DFT results

* SnSi3CGe3 in Amm2: MACE-MPA-0 (machine-learned potential) B_0 68 GPa
* ordered Ge1.5Si1.5N4 in No. 44, neutral V_N center (site 3 of 4), 28-atom cell: PBE average outward movement of the atoms coordinating the defect site 0.030 Å, maximum atomic displacement in the host lattice 0.127 Å
* CaMg3H8 in No. 71, Ga_Mg center (site 1 of 2), 1 in 6: r2SCAN (remark: doubtful) substitutional energy 2.5 eV
* ordered ZnS0.8Te0.2 in No. 119, (100) slab, 3.9 Å film: LDA (remark: doubtful: it includes the strain energy of another functional's geometry) surface energy per unit area 0.5 J m⁻²
* CdI2-type MgBr2 in No. 164, S_Br center, under -0.5% of biaxial strain in the (0001) plane, 1 in 18: r²SCAN+D3(BJ) net magnetic moment of the simulation cell (spin only) 1 μ_B, highest spin moment of any atom 0.490 μ_B
* GeBiSbTe4 in No. 160, sheet, 2 layers: rev-vdW-DF2 (remark: doubtful) ionization potential 4.9 eV
* LiCl in No. 186, (10-10) slab, 3.4 Å film: PBE+D3(BJ) ionization potential 7.9 eV
* Hf2TiSnS8 in No. 6: PBE+D3(BJ) heat of formation -1.3 eV per atom
* Zn2SSe in R3m, (11-20) surface, 5.9 Å film: LDA electron affinity χ 3.6 eV
* CsYCdN2 in No. 115: r2SCAN VRH shear modulus G 15.66 GPa, VRH Young's modulus 41.86 GPa, c11 97.20 GPa, c12 51.21 GPa, c13 11.87 GPa, c33 63.78 GPa
* In4AsPO10 in No. 1, neutral V_O center (site 6 of 10), 32-atom cell, from the pure elements: vdW-DF2 (remark: doubtful: it includes the strain energy of another functional's geometry) E_f 3.8 eV
* β-HfNBr in No. 166, sheet, 1 layer: PBE+D3(BJ) electron affinity χ 4.2 eV
* ScInN2 in P3m1, C substituting for N (site 4 of 6), 1 in 18: PBEsol length of lattice vector a 3.249 Å, lattice constant c 15.64 Å, ⟨d⟩ from the doped site to its 6 NNs 2.272 Å, volumetric strain based on volume per atom 0.631 %
* ordered AlTe0.25Se0.5S0.25 in No. 156, I_Se center (site 2 of 2), 1 in 8: PBE+D3(BJ) length of lattice vector a 3.791 Å, lattice constant c 16.34 Å, ⟨d⟩ from the doped site to its 3 NNs 2.852 Å, volumetric strain based on volume per atom 1.325 %
* Fe, (001) film, about 8 Å thick, with Ni for the outermost Fe: PBEsol (remark: doubtful: the cells may be in different spin or electronic states, so their differences needn't come from the stated change) average nearest-neighbor distance 2.406 Å, out-of-plane distance between the outermost atoms 7.429 Å, nearest-neighbour distance from a substitution site to the rest of the slab 2.442 Å
* AuPS4 in No. 82, (100) slab, 13.1 Å film: r2SCAN electron affinity χ 5.4 eV